Calculated properties

Q: What does DFT-r2SCAN give for AlOs2Ta5Zr4 (Amm2) (substrate: GaN(0001))?
A: The epitaxial strain on GaN(0001) (best simple match) is 1.5 % and the area of the smallest interface cell matching the GaN(0001) substrate to within 2% is 26 Å².